compound & symmetry & case & method & mean electron mass [electron masses] \\
\hline
rhombohedral GaSiTe & R-3m & - & HSE06 with spin-orbit coupling where it matters, over all directions & 0.40 \\
tetragonal Ba2GeS10Sb4 & P4_2/mbc & - & HSE06 with spin-orbit coupling where it matters, over all directions & 0.44 \\
hexagonal AsGaSi4 & P6_3mc & - & HSE06 with spin-orbit coupling where it matters, over all directions & 0.33 \\
MgMo2O7 & P21/c & - & r2SCAN & 3.56 \\
orthorhombic F5In2NZn & Pmn2_1 & - & r2SCAN+rVV10, without spin-orbit coupling, over all directions & 0.32 \\
hexagonal SiP (silicon phosphide) & P6_3/mmc & - & HSE06 with spin-orbit coupling where it matters, over all directions & 0.35 \\
rhombohedral KTe2Y & R-3m & - & r2SCAN, without spin-orbit coupling & 0.53 \\
chalcopyrite cadmium silicon arsenide & - & - & r2SCAN+rVV10, without spin-orbit coupling, over all directions & 0.09 \\
monoclinic O8SnZr3 & P2 & - & r2SCAN & 1.26 \\
orthorhombic Ca2PbS3 & Cmcm & - & r2SCAN+rVV10 & 0.28 \\
tetragonal ordered Hg0.25Zn0.75Te & I-42m & carriers: both & HSE06 with spin-orbit coupling where it matters & 0.10 \\
SnGeSe2 & Pmn21 & - & r2SCAN, over all directions & 0.24 \\